Simulation summary

scandium cobalt tin germanide Sc₃CoSn₃Ge₂ (P6̄2m); r²SCAN; mean density of states in a window of roughly ±0.2 eV centred on E_F 0.808 states/eV per atom
Mo2O3 (R-3c); PBEsol; mean density of states in a window of roughly ±0.2 eV centred on E_F 0.157 states/eV per atom
intermetallic Sc₄MnPd₂Zn (R3̄m); PBEsol; mean density of states in a window of roughly ±0.2 eV centred on E_F 0.688 states/eV per atom; VRH shear modulus G 43.87 GPa; polycrystalline Young's modulus (Hill) 116.2 GPa; elastic stiffness coefficient c11 169.4 GPa; elastic stiffness coefficient c12 86.62 GPa; elastic stiffness coefficient c13 76.03 GPa
Sn₂Cd₃Se₂Te₃ (C2/m); LDA; mean density of states in a window of roughly ±0.2 eV centred on E_F 0.162 states/eV per atom